DFT results

PBEsol run on Hf2ZrPtS8, 2D slab finished: mean nearest-neighbour distance = 2.463 Å, z_max − z_min of the atomic positions = 2.935 Å, unit-cell parameter a = 7.071 Å, unit-cell parameter b = 12.29 Å, mean bond length at the Zr site for 6-fold coordination = 2.548 Å, mean bond length at the Pt site for 6-fold coordination = 2.425 Å
PBEsol run on (11-20)-oriented Ga2Te3 surface (R-3m), 6.1-Å-thick slab finished: mean nearest-neighbour distance = 2.711 Å, vertical distance between the film's topmost and bottommost nuclei = 4.357 Å, minimum nearest-neighbour distance = 2.636 Å